{"compound": "NaIn2ClBr2", "space_group": "I4/mmm", "method": "HSE06", "enthalpy of formation [eV atom⁻¹]": -1.09}
{"compound": "Zn4STe3", "space_group": "Amm2", "method": "PBEsol", "remark": "without LO-TO splitting", "maximum zone-center phonon frequency (no LO-TO splitting) [cm⁻¹]": 267}